{"compound": "monoclinic Mo2As2P", "space_group": "#8", "method": "revTPSS", "remark": "doubtful: it includes the strain energy of another functional's geometry", "energy per atom referenced to the Imm2-ordered phase with 30% unlike pairs [meV/atom]": -28.43}